Calculated properties

Within r2SCAN with HSE06 band edges, antisite Cd on the Ag sublattice in tetragonal AgCuCdSiSe4 (I-4) (at the chemical potential limit most favorable to the defect) is found to have a charge-state +1 formation energy (EF at the VB maximum) of -0.40 eV and a charge-state 0 formation energy (EF at the VB maximum) of 0.96 eV.
rhombohedral Hf2MnFe3(01-12) surface (R-3m) (top layer a half layer of MnFe, then Hf) was studied in r2SCAN, where its workfunction equals 3.74 eV.
Within r2SCAN with HSE06 band edges, interstitial K in KZr(HPO4)(PO4) (P2/c) (remark: further charges may be stable) is found to have a ZPL position for hole capture by a center of charge 0 of 4.80 eV, a structural relaxation energy after a defect of charge 0 captures a hole of 1.32 eV, a mean energy of the phonons coupled to hole capture by a centre of charge 0 of 100 meV, a classical hole capture barrier (q = 0) of 2.30 eV, a vertical emission energy for radiative hole capture by the 0 state of 3.48 eV and a 300 K emission peak width (FWHM) for capture of a VBM hole by the 0 charge state of 0.87 eV.
The (11-20) surface of MgIn2TiO6 (R3) (ending in 2 O over O, from the bulk band edges) was studied in r2SCAN, where its EA equals 4.00 eV.
Within r2SCAN, tetragonal Hf2MnCo(100) surface (P4/mmm) (top layer a half layer of Hf, then MnCo) is found to have a workfunction of 3.23 eV.
Within r2SCAN, the (013) surface of CoNiSi (Pnma) (ending in CoNiSi over CoNiSi) is found to have a mean in-plane tensile surface stress of 3.5 N/m.
Within r2SCAN, a neutral missing F atom in orthorhombic BaCu(CO3)F2 (Pbcm) (at the F-rich extreme) is found to have a formation energy of 4.01 eV.
Within r2SCAN, the (001) surface of stannite Cu2HgGeS4 (I-42m) (ending in half a plane of Cu over 2 S) is found to have a Δz of surface Cu (positive away from the slab center) of -1.02 angstrom.
Within HSE06, a randomly substituted solid solution of Ca0.625Sr0.375SiO3 (P-1) is found to have a calculated VBM–CBM gap of 6.38 eV.
Within HSE06, a native O interstitial in rhombohedral BaHf(BO3)2 (R-3c) is found to have a charge-state transition level (+/0) referenced to the VBM of 0.40 eV, a charge-state transition level (+/0) under the CBM of 6.20 eV, a charge-state transition level (0/2−) referenced to the VBM of 2.27 eV and a charge-state transition level (0/2−) under the CBM of 4.32 eV.
Within r2SCAN+rVV10, the (10-1) surface of KC6HO4Cl2·2H2O (P21/c) (ending in H over O (out of CO), H (out of CHO2), KHO (out of KHOCl), Cl (out of KHOCl), H, CO, CHO2, CH2OCl, C, C2O, C2O, C, CH2OCl, CO2 (out of CHO2), C (out of CO) and KHOCl, from the bulk band edges) is found to have an EA of 4.35 eV.
The complex formed by substitutional Sn and interstitial Co in c-Si was studied in HSE06, where its pairing energy ((Sn_{Si}-Co_{i})^+ formed from Sn_{Si}^0 + Co_{i}^+, > 0 is attractive) equals 0.01 eV.
tetragonal CsSbClF3(100) surface (I-42m) (top layer 2 F, then Sb2Cl, a half layer of F, a half layer of F and Cs4Cl2, from the bulk band edges) was studied in HSE06, where its EA equals 3.28 eV.
Within r2SCAN+rVV10, TlSe-type In0.5Ga0.5Se(321) surface (I4/mcm) (top layer Se, then InGa) is found to have a Δz of surface Se (positive away from the slab center) of 0.00 angstrom.
Within r2SCAN+rVV10, the (101) surface of Cu2ZnGeTe4 (I-4) (ending in Te over Zn) is found to have a workfunction of 5.08 eV.
Fe/N site exchange in tetragonal Fe8N (I4/mmm) (charge: 0) was studied in r2SCAN (remark: ends as another defect, in which an exchanged atom lies far from the site that it was given), where its total energy change on exchanging the positions of two nearby atoms equals 7.64 eV.